DFT results

crystal & symmetry & case & theory & result & measured \\
\hline
2H-AgAlO₂(101̄0) slab & - & - & DFT-r2SCAN & surface formation energy 1.04 J/m² & - \\
BaZrWN4 & P1 & - & DFT-r2SCAN & ρ_calc 5.85 g cm⁻³; energy above the convex hull of competing phases -22 meV/atom; energy of cohesion 6.20 eV/atom & - \\
TaNb₂(105) slab & I4/mmm & - & DFT-r2SCAN & surface formation energy 2.44 J/m² & - \\
NiMnTi₂N₄ & I4̄m2 & - & DFT-r2SCAN & highest magnetic moment on any atom 3.38 Bohr magnetons; μ0M 0.00 T; magnitude of the spin polarization at the Fermi level 0.00 %; energy of the lowest non-ferromagnetic order relative to the ferromagnetic state -129 meV per magnetic atom & - \\
Li2NbN2F & P-3m1 & (01-12) surface & DFT-r2SCAN & E_vac − E_VBM 4.72 eV & - \\
Co₂Pd₃ & R3̄m & - & DFT-r2SCAN & shear modulus of elasticity 69 GPa; Young modulus 182 GPa & - \\
FeTe2 & Pa-3 & double counting: fixed, bands: pbesol, kelvin: 600 & PBEsol+DMFT at 600 K with a fixed double counting & spectral weight on magnetic ions normalised to the total at the poorer edge of the DMFT energy gap, assigned 0 if there is no gap or a broad band sets it 0.00 % & - \\
CuHgPCl & I4₁/amd & - & r2SCAN+rVV10 & volume 25.1 Å3/atom & - \\
Ti3BO & Pnma & (011) surface & DFT-PBEsol & surface formation energy 2.69 J/m² & - \\
ZrPtGe & F-43m & - & DFT-HSE06 & calculated band-gap energy 1.58 eV & - \\
SbTeI & P3m1 & orbitals: I Sb Te & r2SCAN+rVV10 & Te p contribution to the monolayer conduction band minimum 6 % & - \\
Nb₂VO₄ & Pbcn & - & r2SCAN+U & volume 11.5 Å3/atom & - \\
Mg₂Cd₃Ge₅P₁₀ & I4̄ & light: 520, lifetime: 1, gap: HSE06, bands: semilocal & HSE06, with r2SCAN's spin-orbit correction & calculated band gap Eg in the photovoltaic cell 2.09 eV & - \\
Ti₂TcO₆ & P4₂/mnm & - & r2SCAN+U & volume 10.7 Å3/atom & - \\
Cu₄AlTe₅ & I4̄ & - & BEEF-vdW & ρ_calc 5.58 g cm⁻³; DOS at the Fermi level 0.63 per eV per atom & - \\
orthorhombic Bi2Se3 & Pnma & - & HSE06 with spin-orbit coupling & HSE06 band-gap energy (SOC included) 1.00 eV; HSE06 spin splitting at the valence band maximum 0.000 meV; linear spin-splitting coefficient at the valence band maximum (HSE06) 0.00 eV Å; relative weight of the Rashba component in the HSE06 valence-band-edge spin texture 0.00 %; conduction-band-edge spin splitting calculated with HSE06 0.000 meV; CBM k-linear spin-splitting strength (HSE06+SOC) 0.00 eV Å & Bi2Se3 (tetradymite, R-3m): band gap = 0.27 eV (298 K) \\